Computed values

Within revPBE+D3(BJ), In2Ga2P3As (Amm2) (remark: doubtful: it includes the strain energy of another functional's geometry) is found to have an energy relative to the composition-weighted average of In4P3As and Ga4P3As in their Amm2 forms of 19.14 meV/atom.